Computed values

ωB97M-V/SMD//B3LYP-D4 predicts that the first TS in the Si-O bond-breaking reaction of HF$_2$⁻(aq) with the SiO$_2$ model cluster Si(OSiH$_3$)(OH)F-OSiH$_3$ (3 further explicit waters, etchant at 1 mol/L, associative path; at this point: Si-F forms and 2 H transfers) has a Wiberg bond index (WBI) for the Si-O bond to the departing group of 0.73, a partial charge on the central Si from IAO population analysis of 1.96 e, a leaving-oxygen IAO charge of -1.01 e and a WBI of the forming Si–F bond of 0.16.

ωB97M-V/SMD//B3LYP-D4 predicts that the first transition state in the aqueous cleavage of the Si-O bond of Si(OSiH3)2(CH3)-OSiH3 (a cluster model of a low-k organosilicate) by water (helped by H3PO4) (3 further explicit waters, etchant at 1 mol/L, associative path; at this point: Si-O forms and 2 H transfers) has a Wiberg bond index (WBI) for the Si-O bond to the departing group of 0.42, a partial charge on the central Si from IAO population analysis of 1.76 e, a leaving-oxygen IAO charge of -0.90 e and a WBI of the forming Si–O bond of 0.41.

ωB97M-V/SMD//B3LYP-D4 gives the intermediate in the aqueous cleavage of the Si-O bond of Si(CH2Cl)(OH)2-OSiH3 (a cluster model of a low-k film or a silane's monolayer) by HF2⁻ (3 further explicit waters, etchant at 1 mol/L, associative path; at this point: adduct) a Wiberg bond index (WBI) for the Si-O bond to the departing group of 0.59, a partial charge on the central Si from IAO population analysis of 1.80 e, a leaving-oxygen IAO charge of -1.04 e and a Si–F Wiberg index for the newly created bond of 0.41.

ωB97M-V/SMD//B3LYP-D4 predicts that the first intermediate species in the splitting of the Si–O linkage of Si(OSiH$_3$)(OH)$_2$–OSiH$_3$ (a molecular cluster model of SiO$_2$) by HF attack in water (6 further explicit waters, etchant at 1 mol/L, associative path; at this point: adduct) has a Wiberg bond index (WBI) for the Si-O bond to the departing group of 0.52, a partial charge on the central Si from IAO population analysis of 1.89 e, a leaving-oxygen IAO charge of -1.02 e and a Si–F Wiberg index for the newly created bond of 0.48.

ωB97M-V/SMD//B3LYP-D4 predicts that the second transition state in the aqueous cleavage of the Si-O bond of Si(NH2)3-OSiH3 (a cluster model of silicon oxynitride) by H3PO4 (3 further explicit waters, etchant at 1 mol/L, associative path; at this point: 2 H transfers) has a Wiberg bond index (WBI) for the Si-O bond to the departing group of 0.42, a partial charge on the central Si from IAO population analysis of 1.76 e and a leaving-oxygen IAO charge of -0.89 e.

ωB97M-V/SMD//B3LYP-D4 predicts that the first transition state in the aqueous cleavage of the Si-O bond of Si(OH)2-O in the ring Si(OH)2O(SiH2O)4 (a cluster model of SiO2) by HF (3 further explicit waters, etchant at 1 mol/L, associative path; at this point: Si-F forms and H transfer) has a Wiberg bond index (WBI) for the Si-O bond to the departing group of 0.62, a partial charge on the central Si from IAO population analysis of 1.91 e, a leaving-oxygen IAO charge of -1.03 e and a WBI of the forming Si–F bond of 0.22.

ωB97M-V/SMD//B3LYP-D4 predicts that the fourth transition state in the aqueous cleavage of the Si-O bond of Si(OH)F2-OSiH3 (a cluster model of SiO2) by HF2⁻ with NH4⁺ (3 further explicit waters, etchant at 1 mol/L, its parts already together, associative path; at this point: H transfer) has a Wiberg bond index (WBI) for the Si-O bond to the departing group of 0.43, a partial charge on the central Si from IAO population analysis of 1.95 e and a leaving-oxygen IAO charge of -0.92 e.

ωB97M-V/SMD//B3LYP-D4 predicts that the second transition state in the aqueous cleavage of the Si-O bond of Si(CH3)(OH)2-OSiH3 (a cluster model of a low-k organosilicate) by NH2O⁻ (3 further explicit waters, etchant at 1 mol/L, associative path; at this point: Si-O breaks) has a Wiberg bond index (WBI) for the Si-O bond to the departing group of 0.20, a partial charge on the central Si from IAO population analysis of 1.78 e and a leaving-oxygen IAO charge of -1.06 e.

ωB97M-V/SMD//B3LYP-D4 gives the first transition state in the aqueous cleavage of the Si-O bond of Si(NHSiH3)(OSiH3)(OH)-OSiH3 (a cluster model of silicon oxynitride) by HF with H3O⁺ (3 further explicit waters, etchant at 1 mol/L, its parts already together, associative path; at this point: Si-F forms and H transfer) a Wiberg bond index (WBI) for the Si-O bond to the departing group of 0.76, a partial charge on the central Si from IAO population analysis of 1.91 e, a leaving-oxygen IAO charge of -1.00 e and a WBI of the forming Si–F bond of 0.12.

ωB97M-V/SMD//B3LYP-D4 gives the second transition state in the aqueous cleavage of the Si-O bond of Si(C2H5)(OH)2-OSiH3 (a cluster model of a low-k film or a silane's monolayer) by H3PO4 (3 further explicit waters, etchant at 1 mol/L, associative path; at this point: Si-O breaks and 3 H transfers) a Wiberg bond index (WBI) for the Si-O bond to the departing group of 0.38, a partial charge on the central Si from IAO population analysis of 1.77 e and a leaving-oxygen IAO charge of -0.88 e.

ωB97M-V/SMD//B3LYP-D4 gives the third transition state in the aqueous cleavage of the Si-O bond of Si(OH)3-OSiH3 (a cluster model of SiO2) by HF2⁻ with NH4⁺ (3 further explicit waters, etchant at 1 mol/L, its parts already together, associative path; at this point: Si-O breaks) a Wiberg bond index (WBI) for the Si-O bond to the departing group of 0.21, a partial charge on the central Si from IAO population analysis of 1.94 e and a leaving-oxygen IAO charge of -0.87 e.

ωB97M-V/SMD//B3LYP-D4 predicts that the fourth transition state in the aqueous cleavage of the Si-O bond of Si(OH)F2-OSiH3 (a cluster model of SiO2) by acid hydrolysis with H3O⁺ (3 further explicit waters, etchant at 1 mol/L, associative path; at this point: Si-O breaks and H transfer) has a Wiberg bond index (WBI) for the Si-O bond to the departing group of 0.16, a partial charge on the central Si from IAO population analysis of 2.04 e and a leaving-oxygen IAO charge of -0.88 e.

ωB97M-V/SMD//B3LYP-D4 gives the first intermediate in the aqueous cleavage of the Si-O bond of Si(OSiH3)F2-OSiH3 (a cluster model of SiO2) by water (helped by HF) (3 further explicit waters, etchant at 1 mol/L, associative path; at this point: adduct) a Wiberg bond index (WBI) for the Si-O bond to the departing group of 0.71, a partial charge on the central Si from IAO population analysis of 1.98 e and a leaving-oxygen IAO charge of -1.02 e.

ωB97M-V/SMD//B3LYP-D4 predicts that the intermediate in the aqueous cleavage of the Si-O bond of Si((CH2)3NH2)(OH)2-OSiH3 (a cluster model of a low-k film or a silane's monolayer) by HF (3 further explicit waters, etchant at 1 mol/L, associative path; at this point: adduct) has a Wiberg bond index (WBI) for the Si-O bond to the departing group of 0.48, a partial charge on the central Si from IAO population analysis of 1.80 e, a leaving-oxygen IAO charge of -1.03 e and a Si–F Wiberg index for the newly created bond of 0.46.

ωB97M-V/SMD//B3LYP-D4 gives the first intermediate in the aqueous cleavage of the Si-O bond of SiF3-OH by H3PO4 (3 further explicit waters, etchant at 1 mol/L, associative path; at this point: adduct) a Wiberg bond index (WBI) for the Si-O bond to the departing group of 0.68, a partial charge on the central Si from IAO population analysis of 2.03 e and a leaving-oxygen IAO charge of -0.86 e.

ωB97M-V/SMD//B3LYP-D4 gives the intermediate in the aqueous cleavage of the Si-O bond of Si(OH)3-OH by F⁻ (3 further explicit waters, etchant at 1 mol/L, associative path; at this point: adduct) a Wiberg bond index (WBI) for the Si-O bond to the departing group of 0.56, a partial charge on the central Si from IAO population analysis of 1.91 e, a leaving-oxygen IAO charge of -0.91 e and a Si–F Wiberg index for the newly created bond of 0.46.

ωB97M-V/SMD//B3LYP-D4 gives the second intermediate in the aqueous cleavage of the Si-O bond of Si(OH)2F-OSiH3 (a cluster model of SiO2) by water (helped by HF) (3 further explicit waters, etchant at 1 mol/L, associative path; at this point: adduct) a Wiberg bond index (WBI) for the Si-O bond to the departing group of 0.41, a partial charge on the central Si from IAO population analysis of 1.93 e and a leaving-oxygen IAO charge of -0.86 e.

ωB97M-V/SMD//B3LYP-D4 predicts that the first transition state of Si-O bond breaking in the aqueous etching of SiO$_2$ by NH$_3$ (modeled with the Si(OH)$_3$-OSiH$_3$ cluster) (3 further explicit waters, etchant at 1 mol/L, associative path; at this point: Si-N forms) has a Wiberg bond index (WBI) for the Si-O bond to the departing group of 0.62, a partial charge on the central Si from IAO population analysis of 1.89 e, a leaving-oxygen IAO charge of -1.01 e and a WBI of the forming Si–N bond of 0.20.

ωB97M-V/SMD//B3LYP-D4 gives the first intermediate in the aqueous cleavage of the Si-O bond of SiF3-OSi(OH)2F (a cluster model of SiO2) by HF with H3O⁺ (3 further explicit waters, etchant at 1 mol/L, its parts already together, associative path; at this point: adduct) a Wiberg bond index (WBI) for the Si-O bond to the departing group of 0.66, a partial charge on the central Si from IAO population analysis of 2.07 e and a leaving-oxygen IAO charge of -1.03 e.

ωB97M-V/SMD//B3LYP-D4 predicts that the fourth intermediate in the aqueous cleavage of the Si-O bond of SiF3-OSi(OH)3 (a cluster model of SiO2) by NH3 (3 further explicit waters, etchant at 1 mol/L, associative path; at this point: adduct) has a Wiberg bond index (WBI) for the Si-O bond to the departing group of 0.35, a partial charge on the central Si from IAO population analysis of 1.95 e, a leaving-oxygen IAO charge of -0.86 e and a Si–N Wiberg index for the newly created bond of 0.46.

ωB97M-V/SMD//B3LYP-D4 gives the fourth transition state in the aqueous cleavage of the Si-O bond of Si(OSiH3)2(NH2)-OSiH3 (a cluster model of silicon oxynitride) by HF (3 further explicit waters, etchant at 1 mol/L, associative path; at this point: Si-O breaks) (remark: the vibrations don't confirm a saddle) a Wiberg bond index (WBI) for the Si-O bond to the departing group of 0.07, a partial charge on the central Si from IAO population analysis of 1.89 e and a leaving-oxygen IAO charge of -0.91 e.

ωB97M-V/SMD//B3LYP-D4 predicts that aqueous Si(OSi(OH)3)2(OH)-OSi(OH)3 (reactant, before attack at the bond written as a dash) has a Wiberg bond index (WBI) for the Si-O bond to the departing group of 0.72, a partial charge on the central Si from IAO population analysis of 1.98 e, a leaving-oxygen IAO charge of -1.02 e, an E$_{HOMO}$ of -11.511 eV and a lowest unoccupied molecular orbital (LUMO) energy (state may be diffuse) of 0.395 eV.

ωB97M-V/SMD//B3LYP-D4 gives the second transition state in the aqueous cleavage of the Si-O bond of Si(CH3)(OH)2-OSi(OH)3 (a cluster model of a low-k organosilicate) by F⁻ (3 further explicit waters, etchant at 1 mol/L, associative path; at this point: Si-O breaks) a Wiberg bond index (WBI) for the Si-O bond to the departing group of 0.23, a partial charge on the central Si from IAO population analysis of 1.84 e and a leaving-oxygen IAO charge of -1.04 e.

ωB97M-V/SMD//B3LYP-D4 gives the first intermediate in the aqueous cleavage of the Si-O bond of SiF3-OSi(OH)3 (a cluster model of SiO2) by water (helped by H3PO4) (3 further explicit waters, etchant at 1 mol/L, associative path; at this point: adduct) a Wiberg bond index (WBI) for the Si-O bond to the departing group of 0.71, a partial charge on the central Si from IAO population analysis of 2.05 e and a leaving-oxygen IAO charge of -1.02 e.

ωB97M-V/SMD//B3LYP-D4 gives the fourth transition state in the aqueous cleavage of the Si-O bond of SiF3-OSi(NH2)3 (a cluster model of silicon oxynitride) by acid hydrolysis with H3O⁺ (3 further explicit waters, etchant at 1 mol/L, associative path; at this point: Si-O breaks) a Wiberg bond index (WBI) for the Si-O bond to the departing group of 0.24, a partial charge on the central Si from IAO population analysis of 2.05 e and a leaving-oxygen IAO charge of -0.87 e.

ωB97M-V/SMD//B3LYP-D4 predicts that the first intermediate species in the splitting of the Si–O linkage of Si(OSiH$_3$)F$_2$–OSiH$_3$ (a molecular cluster model of SiO$_2$) by NH$_3$ attack in water (3 further explicit waters, etchant at 1 mol/L, associative path; at this point: adduct) has a Wiberg bond index (WBI) for the Si-O bond to the departing group of 0.70, a partial charge on the central Si from IAO population analysis of 1.94 e, a leaving-oxygen IAO charge of -1.02 e and a Si–N Wiberg index for the newly created bond of 0.47.

ωB97M-V/SMD//B3LYP-D4 predicts that the second transition state in the aqueous cleavage of the Si-O bond of SiF3-OAs(OH)2 (a cluster model of arsenic-doped oxide) by water (helped by H3PO4) (3 further explicit waters, etchant at 1 mol/L, associative path; at this point: H transfer) has a Wiberg bond index (WBI) for the Si-O bond to the departing group of 0.68, a partial charge on the central Si from IAO population analysis of 2.00 e and a leaving-oxygen IAO charge of -0.93 e.

ωB97M-V/SMD//B3LYP-D4 gives the first transition state in the aqueous cleavage of the Si-O bond of Si(OH)3-OHf(OH)3 (a cluster model of a silicate of Hf) by water (3 further explicit waters, in pure water, associative path; at this point: Si-O forms and H transfer) a Wiberg bond index (WBI) for the Si-O bond to the departing group of 0.60, a partial charge on the central Si from IAO population analysis of 1.88 e, a leaving-oxygen IAO charge of -0.85 e and a WBI of the forming Si–O bond of 0.41.

ωB97M-V/SMD//B3LYP-D4 gives the first TS of Si-O cleavage (SiO$_2$ cluster model Si(OH)$_3$-OSiH$_3$, etching species F⁻, aqueous) (2 further explicit waters, etchant at 1 mol/L, associative path; at this point: Si-F forms) a Wiberg bond index (WBI) for the Si-O bond to the departing group of 0.61, a partial charge on the central Si from IAO population analysis of 1.89 e, a leaving-oxygen IAO charge of -1.04 e and a WBI of the forming Si–F bond of 0.26.

ωB97M-V/SMD//B3LYP-D4 predicts that the second transition state in the aqueous cleavage of the Si-O bond of SiF2-O in the ring SiF2O(SiH2O)4 (a cluster model of SiO2) by OH⁻ (3 further explicit waters, etchant at 1 mol/L, associative path; at this point: Si-O breaks) has a Wiberg bond index (WBI) for the Si-O bond to the departing group of 0.09, a partial charge on the central Si from IAO population analysis of 2.02 e and a leaving-oxygen IAO charge of -1.04 e.

ωB97M-V/SMD//B3LYP-D4 predicts that the first transition state in the aqueous cleavage of the Si-O bond of Si(OSiH3)2(CH3)-OSiH3 (a cluster model of a low-k organosilicate) by HF (3 further explicit waters, etchant at 1 mol/L, associative path; at this point: Si-F forms and 2 H transfers) has a Wiberg bond index (WBI) for the Si-O bond to the departing group of 0.64, a partial charge on the central Si from IAO population analysis of 1.78 e, a leaving-oxygen IAO charge of -0.99 e and a WBI of the forming Si–F bond of 0.36.

ωB97M-V/SMD//B3LYP-D4 predicts that the second intermediate in the aqueous cleavage of the Si-O bond of SiH2(OSiH3)-OSiH3 (a cluster model of hydrogen silsesquioxane) by water (3 further explicit waters, in pure water, associative path; at this point: adduct) has a Wiberg bond index (WBI) for the Si-O bond to the departing group of 0.43, a partial charge on the central Si from IAO population analysis of 1.35 e and a leaving-oxygen IAO charge of -0.97 e.